- half-Heusler LaPdBi, missing Bi atom, in the growth environment that most promotes this defect: r²SCAN+rVV10 with HSE06 band edges (remark: further charges may be stable) defect formation energy at the valence band maximum (q = +3) 3.17 eV, defect formation energy at the valence band maximum (q = +2) 2.46 eV
- MgHg$_{3}$Se$_{4}$ (space group P$\bar{4}$3m), Ce substituting for Hg, in the growth environment that most promotes this defect: r²SCAN+rVV10 with HSE06 band edges (remark: further charges may be stable) defect formation energy at the valence band maximum (q = +2) 0.55 eV, defect formation energy at the valence band maximum (q = +1) 0.49 eV
- AgCuHgGeS$_{4}$ (space group I$\bar{4}$), Hg-on-Ag antisite, in the growth environment that most promotes this defect: r²SCAN with HSE06 band edges defect formation energy at the valence band maximum (q = +1) -0.55 eV, defect formation energy at the valence band maximum (q = 0) 0.48 eV
- Zn$_{2}$Si$_{2}$AsP$_{3}$ (space group C2), missing Si atom, in the growth environment that most promotes this defect: r²SCAN with HSE06 band edges (remark: further charges may be stable) defect formation energy at the valence band maximum (q = -4) 9.16 eV